First-principles data

r2SCAN+rVV10 predicts that a Si atom (in Cl2HSi; bonded to H and 2 Cl, and to Ti of the surface) of reacted SiHCl3 (split into Cl2HSi (on Ti) and Cl (on Ti)) on clean (100) surface of TiN (adsorption density 0.86 nm⁻²) (remark: other products may be lower) has a r(Si-H) of 1.49 Å, a length of the shortest silicon–chlorine bond of 2.19 Å, a longest Si-Cl bond distance of 2.22 Å, a Si(adsorbate)-Ti(surface) bond distance of 2.62 Å and a vertical position with respect to the top non-H surface atom prior to adsorption of 2.4 Å.
r2SCAN+rVV10 gives a Si atom (in SiH2; bonded to 2 H, and to 2 Si of the surface) of reacted SiH2 (inserted into a surface Si-Si bond) on 2×1-reconstructed Si(100) slab with both atoms of every dimer singly H-terminated (adsorption density 0.85 nm⁻²) (remark: other products may be lower) a r(Si-H) of 1.49 Å, a Si–Si bond length to the surface of 2.34 Å and a vertical position with respect to the top non-H surface atom prior to adsorption of 1.5 Å.